DFT results

When ordered Mg0.25Hg0.25Zn0.5Se (P3m1) is calculated with PET-OMat-S (machine-learned potential), the minimum optical phonon frequency ω_min at the Γ point (imaginary modes negative) is 24.83 cm⁻¹, the directionally averaged lattice thermal conductivity κL at room temperature is 2.367 W/(m·K), the lattice thermal conductivity perpendicular to the c axis at room temperature is 2.950 W/(m·K), the κph ∥ c at room temperature is 1.201 W/(m·K) and the isotopically pure lattice thermal conductivity κ_pure at room temperature, averaged over x, y and z is 2.435 W/(m·K).
When K2CaTa2O7 (I4/mmm) is calculated with PBEsol, the formation enthalpy is -2.8 eV per atom.
When intermetallic RhLi2Ga (P4/mmm) is calculated with SCAN, the computed electronic band gap is 0.0 eV.
We ran r2SCAN on TlAl3P4 (P3m1) (remark: without LO-TO splitting) and found that its highest-frequency Γ mode without LO–TO splitting is 457 cm⁻¹.